Relaxed structures from a DFT study of atomic Cl adsorbed on Si-terminated tetragonal MoSi2(112) precovered with 14.5 F per nm²

They can include metastable forms and reference structures, such as a clean host or a free molecule. Learned potentials proposed many of the starting structures, and made any amorphous part.

A slab (ClF18Mo24Si60), relaxed in rev-vdW-DF2 with the first 48 atoms held:
103
Lattice="12.8556 0 0 -3.222 9.6417 0 0 0 25" pbc="T T F"
Si 3.178 3.18 6
Si 9.606 3.18 6
Si -0.039 6.394 6
Si 6.389 6.394 6
Si 3.172 9.608 6
Si 9.6 9.608 6
Si 5.609 2.397 6.673
Si 12.036 2.397 6.673
Si 2.392 5.611 6.673
Si 8.82 5.611 6.673
Si -0.825 8.825 6.673
Si 5.603 8.825 6.673
Mo 1.581 1.583 7.321
Mo 8.009 1.583 7.321
Mo 4.793 4.797 7.321
Mo 11.22 4.797 7.321
Mo 1.576 8.011 7.321
Mo 8.004 8.011 7.321
Si 3.982 0.769 7.968
Si 10.41 0.769 7.968
Si 0.765 3.983 7.968
Si 7.193 3.983 7.968
Si 3.977 7.197 7.968
Si 10.404 7.197 7.968
Si 3.196 3.199 8.641
Si 9.624 3.199 8.641
Si -0.02 6.413 8.641
Si 6.407 6.413 8.641
Si 3.191 9.627 8.641
Si 9.619 9.627 8.641
Mo 5.597 2.385 9.289
Mo 12.024 2.385 9.289
Mo 2.38 5.599 9.289
Mo 8.808 5.599 9.289
Mo -0.836 8.813 9.289
Mo 5.591 8.813 9.289
Si 1.57 1.571 9.937
Si 7.997 1.571 9.937
Si 4.781 4.785 9.937
Si 11.209 4.785 9.937
Si 1.564 7.999 9.937
Si 7.992 7.999 9.937
Si 4 0.787 10.609
Si 10.428 0.787 10.609
Si 0.784 4.001 10.609
Si 7.212 4.001 10.609
Si 3.995 7.215 10.609
Si 10.423 7.215 10.609
Mo 3.192 3.18 11.223
Mo 9.591 3.185 11.239
Mo -0.028 6.39 11.216
Mo 6.379 6.384 11.232
Mo 3.162 9.599 11.24
Mo 9.612 9.632 11.28
Si 5.584 2.316 11.906
Si 2.379 5.556 11.89
Si 11.959 2.419 12.025
Si 8.768 5.571 12.049
Si -0.853 8.816 11.981
Si 5.541 8.761 12.046
Si 4.774 4.777 12.408
Si 1.63 1.635 12.481
Si 8.031 1.578 12.452
Si -1.594 4.841 12.505
Si 1.551 7.973 12.543
Si 7.987 8.012 12.475
Mo 0.825 4.014 13.125
Mo 4.061 0.787 13.22
Mo 10.418 0.837 13.219
Mo 3.981 7.146 13.242
Mo -2.396 7.249 13.203
Mo 7.142 3.989 13.263
Si -0.051 6.364 13.746
Si 9.411 9.437 13.819
Si 2.844 2.898 14.143
Si 5.549 2.438 14.49
Si 8.854 2.631 14.462
Si 5.484 5.562 14.499
Si 2.203 5.828 14.545
Si 2.572 9.016 14.465
F 0.599 0.816 14.864
Si 11.467 2.232 15.036
F -0.048 3.231 15.049
F 9.645 6.057 14.992
F 6.437 9.261 15.032
Si 8.111 5.383 15.112
Si 5.04 8.363 15.084
F 10.457 3.631 15.21
F -0.311 9.443 15.151
F 7.274 0.195 15.286
F 7.386 6.852 15.379
Si -1.341 8.159 15.391
F 2.699 2.647 15.74
F 2.014 8.64 15.932
F 8.619 2.148 15.982
F 5.202 5.19 16.041
F 5.578 2.306 16.089
F -0.465 7.136 16.285
F 11.477 1.688 16.526
F -2.387 8.595 16.523
F 8.191 4.816 16.597
Cl 2.132 5.582 16.579
F 5.047 7.935 16.612

A slab (ClF18Mo24Si60), relaxed in rev-vdW-DF2 with the first 48 atoms held:
103
Lattice="12.8556 0 0 -3.222 9.6417 0 0 0 25" pbc="T T F"
Si 3.178 3.18 6
Si 9.606 3.18 6
Si -0.039 6.394 6
Si 6.389 6.394 6
Si 3.172 9.608 6
Si 9.6 9.608 6
Si 5.609 2.397 6.673
Si 12.036 2.397 6.673
Si 2.392 5.611 6.673
Si 8.82 5.611 6.673
Si -0.825 8.825 6.673
Si 5.603 8.825 6.673
Mo 1.581 1.583 7.321
Mo 8.009 1.583 7.321
Mo 4.793 4.797 7.321
Mo 11.22 4.797 7.321
Mo 1.576 8.011 7.321
Mo 8.004 8.011 7.321
Si 3.982 0.769 7.968
Si 10.41 0.769 7.968
Si 0.765 3.983 7.968
Si 7.193 3.983 7.968
Si 3.977 7.197 7.968
Si 10.404 7.197 7.968
Si 3.196 3.199 8.641
Si 9.624 3.199 8.641
Si -0.02 6.413 8.641
Si 6.407 6.413 8.641
Si 3.191 9.627 8.641
Si 9.619 9.627 8.641
Mo 5.597 2.385 9.289
Mo 12.024 2.385 9.289
Mo 2.38 5.599 9.289
Mo 8.808 5.599 9.289
Mo -0.836 8.813 9.289
Mo 5.591 8.813 9.289
Si 1.57 1.571 9.937
Si 7.997 1.571 9.937
Si 4.781 4.785 9.937
Si 11.209 4.785 9.937
Si 1.564 7.999 9.937
Si 7.992 7.999 9.937
Si 4 0.787 10.609
Si 10.428 0.787 10.609
Si 0.784 4.001 10.609
Si 7.212 4.001 10.609
Si 3.995 7.215 10.609
Si 10.423 7.215 10.609
Mo 3.184 3.182 11.248
Mo 9.606 3.169 11.219
Mo 6.384 6.38 11.217
Mo 3.179 9.619 11.246
Mo 9.594 9.6 11.245
Mo -0.04 6.4 11.258
Si 5.582 2.382 11.894
Si 5.554 8.81 11.876
Si 11.981 2.343 12.033
Si 8.817 5.513 11.998
Si 2.362 5.599 12.006
Si -0.887 8.777 12.04
Si 8.027 1.571 12.438
Si 11.222 4.785 12.448
Si 1.584 1.602 12.466
Si 7.982 7.948 12.478
Si 1.597 8.03 12.493
Si 4.795 4.812 12.574
Mo 4.035 7.242 13.125
Mo 4.07 0.845 13.176
Mo 10.382 0.757 13.221
Mo 7.189 3.961 13.231
Mo 0.813 4.07 13.234
Mo 10.385 7.226 13.281
Si 6.394 6.389 13.716
Si 2.907 9.285 14.079
Si 2.767 2.765 14.159
Si -0.648 5.875 14.291
Si 8.813 2.461 14.498
Si 5.524 2.571 14.486
Si 5.789 8.671 14.5
Si 8.759 8.941 14.476
F -0.098 2.931 15.016
F 3.424 6.117 15.046
F 0.016 9.422 15.02
Si 11.36 2.029 15.075
Si 1.884 5.469 15.079
F 9.252 6.051 15.129
Si -1.456 8.634 15.101
F 0.875 0.405 15.313
F 10.338 3.413 15.296
F 1.121 6.954 15.255
Si 7.921 5.08 15.443
F 2.539 2.485 15.737
F 2.896 9.315 15.702
F -0.956 5.476 15.828
F 8.355 1.803 15.898
F 8.501 8.479 15.996
F 5.636 8.606 16.091
F 6.862 6.045 16.212
Cl 5.381 2.72 16.538
F 11.427 1.551 16.587
F 1.841 4.93 16.57
F -1.391 8.094 16.592
F 8.44 4.284 16.727

A slab (F18Mo24Si60), relaxed in rev-vdW-DF2 with the first 48 atoms held:
102
Lattice="12.8556 0 0 -3.222 9.6417 0 0 0 25" pbc="T T F"
Si 3.178 3.18 6
Si 9.606 3.18 6
Si -0.039 6.394 6
Si 6.389 6.394 6
Si 3.172 9.608 6
Si 9.6 9.608 6
Si 5.609 2.397 6.673
Si 12.036 2.397 6.673
Si 2.392 5.611 6.673
Si 8.82 5.611 6.673
Si -0.825 8.825 6.673
Si 5.603 8.825 6.673
Mo 1.581 1.583 7.321
Mo 8.009 1.583 7.321
Mo 4.793 4.797 7.321
Mo 11.22 4.797 7.321
Mo 1.576 8.011 7.321
Mo 8.004 8.011 7.321
Si 3.982 0.769 7.968
Si 10.41 0.769 7.968
Si 0.765 3.983 7.968
Si 7.193 3.983 7.968
Si 3.977 7.197 7.968
Si 10.404 7.197 7.968
Si 3.196 3.199 8.641
Si 9.624 3.199 8.641
Si -0.02 6.413 8.641
Si 6.407 6.413 8.641
Si 3.191 9.627 8.641
Si 9.619 9.627 8.641
Mo 5.597 2.385 9.289
Mo 12.024 2.385 9.289
Mo 2.38 5.599 9.289
Mo 8.808 5.599 9.289
Mo -0.836 8.813 9.289
Mo 5.591 8.813 9.289
Si 1.57 1.571 9.937
Si 7.997 1.571 9.937
Si 4.781 4.785 9.937
Si 11.209 4.785 9.937
Si 1.564 7.999 9.937
Si 7.992 7.999 9.937
Si 4 0.787 10.609
Si 10.428 0.787 10.609
Si 0.784 4.001 10.609
Si 7.212 4.001 10.609
Si 3.995 7.215 10.609
Si 10.423 7.215 10.609
Mo 3.197 3.181 11.244
Mo 9.589 3.183 11.244
Mo -0.03 6.386 11.213
Mo 6.378 6.384 11.238
Mo 3.166 9.595 11.246
Mo 9.614 9.634 11.287
Si 2.39 5.556 11.829
Si 5.592 2.314 11.9
Si 11.957 2.414 12.013
Si 8.765 5.573 12.049
Si -0.858 8.821 11.985
Si 5.553 8.764 12.023
Si 4.775 4.768 12.426
Si 1.63 1.63 12.5
Si 8.03 1.57 12.451
Si -1.61 4.83 12.499
Si 1.54 7.984 12.537
Si 7.987 8.013 12.482
Mo 0.817 4.019 13.125
Mo 4.065 0.788 13.227
Mo 10.42 0.84 13.223
Mo -2.399 7.254 13.209
Mo 7.15 3.984 13.27
Mo 4.004 7.159 13.259
Si -0.111 6.362 13.745
Si 9.415 9.443 13.828
Si 2.901 2.956 14.075
Si 2.138 5.888 14.268
Si 5.579 2.418 14.493
Si 8.86 2.62 14.451
Si 5.5 5.55 14.504
Si 2.588 9.03 14.459
F 0.613 0.793 14.89
Si 11.464 2.238 15.043
F -0.026 3.202 15.049
F 9.643 6.062 15.006
Si 8.119 5.371 15.12
Si 5.064 8.373 15.108
F 6.455 9.27 15.055
F 10.49 3.644 15.231
F -0.293 9.451 15.17
F 7.279 0.189 15.321
F 7.375 6.83 15.403
Si -1.307 8.152 15.4
F 2.836 2.976 15.706
F 2.044 8.566 15.912
F 8.636 2.151 15.979
F 5.121 5.182 16.027
F 5.61 2.284 16.092
F -0.391 7.127 16.266
F 11.48 1.677 16.528
F 8.195 4.799 16.604
F 5.066 7.932 16.633
F -2.334 8.557 16.557
